DFT results

- AuLaZn₂Te₄ (space group P2/m), P = 3 GPa: r²SCAN (remark: doubtful: the cell's symmetry or starting geometry may have kept it from a lower structure) first-shell Zn bond distance (max.) 2.875 Å, volumetric change -6.198 %
- MgZn3STe3 (space group Amm2), -2% uniaxial strain along [100]: HSE first-shell Zn bond distance (max.) 2.705 Å, average transverse strain 0.562 %
- ZnCaO₂ (space group Pmmn), +2.4% (001) biaxial strain: GGA-PBEsol first-shell Zn bond distance (max.) 2.387 Å, strain along the (001) plane normal -1.447 %
- PbZn2O3 (space group Immm), at 5 GPa: HSE first-shell Zn bond distance (max.) 2.112 Å, volumetric change -3.387 %
- Sn₃Zn₆In₂Sr₄Ge₅ (space group Fmm2), -0.75% (001) biaxial strain: r²SCAN first-shell Zn bond distance (max.) 2.841 Å, strain along the (001) plane normal 0.396 %
- Zn₃Cu₄ (space group Immm), P = 5 GPa: r²SCAN first-shell Zn bond distance (max.) 2.655 Å, volumetric change -3.304 %